[GGA-PBEsol] V4GePN2 (space group P-6m2): D(E) averaged from about 0.2 eV below to about 0.2 eV above EF = 0.684 states/eV per atom, shear modulus (VRH average) = 107.4 GPa, Young's modulus (Voigt–Reuss–Hill average) = 277.6 GPa, C11 = 337.0 GPa, C12 = 151.2 GPa, C13 = 168.2 GPa
[GGA-PBEsol] TaTiZn (space group P4/nmm): D(E) averaged from about 0.2 eV below to about 0.2 eV above EF = 0.748 states/eV per atom, shear modulus (VRH average) = 52.97 GPa, Young's modulus (Voigt–Reuss–Hill average) = 140.5 GPa, C11 = 188.6 GPa, C12 = 119.2 GPa, C13 = 104.0 GPa